Computed values

## intermetallic Ti$_{6}$FeCo$_{3}$Zn$_{2}$ (I4mm)
r2SCAN meta-GGA results
remark: doubtful: the cell and its end members may not have kept one structure
enthalpy of mixing ΔH$_{mix}$ from the P4/mmm end members Ti$_{3}$Fe$_{2}$Zn and Ti$_{3}$Co$_{2}$Zn: -83.51 meV per atom

## Ti6Fe3CoZn2 (I4mm)
r2SCAN meta-GGA results
remark: doubtful: the cell and its end members may not have kept one structure
enthalpy of mixing ΔH$_{mix}$ from the P4/mmm end members Ti$_{3}$Fe$_{2}$Zn and Ti$_{3}$Co$_{2}$Zn: -48.04 meV per atom